Calculated properties

Mg$_3$Zr$_2$TaZn$_3$Sn$_3$ (P$\bar{1}$), P$\bar{1}$ ordering, 44% unlike pairs
functional: r2SCAN+rVV10
remark: doubtful: it includes the strain energy of another functional's geometry
energy relative to the P$\bar{1}$ ordering with 67% unlike pairs: -3.807 meV per atom

AgCu$_2$O$_4$ (Imma)
functional: optPBE-vdW
remark: doubtful: it includes the strain energy of another functional's geometry
energy relative to the P$\bar{1}$ ordering with 67% unlike pairs: 48.97 meV per atom